DFT results

Pb₄Sn₃Se₂Te₅ (space group Cm, #8), neutral V_Sn (site 3 of 3), 42-atom cell, from the pure elements by PBEsol (remark: doubtful) → ΔEf 1.2 eV
Mg₃ZnSn₂O₈ (space group Imm2, #44), neutral V_O (next to 2 Mg, 1 Sn and 1 Zn), 28-atom cell, from the pure elements by PBEsol → ΔEf 4.5 eV
Fe₄NiAl₅(110) (space group P4/mmm, #123), 4.0 Å film by HSE06 → magnetization M 1.1 μ_B/atom
AuSn₅P₄(100) (space group I4/mmm, #139), 7.8 Å film by HSE06 (remark: doubtful) → average DOS within approximately ±0.2 eV of the Fermi level 0.308 states/eV per atom
ZrTeS₄ (space group P2/m, #10), two-dimensional (2D) nanosheet, 2 layers by r2SCAN+D3(BJ) (remark: doubtful) → harmonic average of the effective mass of holes over crystal directions 0.181 m_e
LaHg₂Zn (space group Fm3̄m, #225) by r2SCAN → average DOS within approximately ±0.4 eV of the Fermi level 0.399 states/eV per atom
Sc₃TaNb₂C₆ (space group C2/m, #12) by r2SCAN → a 5.541 angstrom, b lattice parameter 9.597 angstrom, c-axis lattice parameter 5.615 angstrom
In₂AlAs₃ (space group P6₃mc, #186), neutral Inᵢ, 36-atom cell, from the pure elements by r2SCAN+D3(BJ) (remark: doubtful) → ΔEf 3.0 eV